{"compound": "Fe-Ru-Ir-Ga compound FeRuIrGa", "space_group": "#216", "method": "r²SCAN", "logarithmic volume derivative of the magnetic moment": 0.33, "bulk modulus [GPa]": 247}
{"compound": "lanthanum iron aluminum germanide (La2FeAl4Ge2)", "space_group": "#139", "method": "r²SCAN", "logarithmic volume derivative of the magnetic moment": 0.83, "bulk modulus [GPa]": 77.0}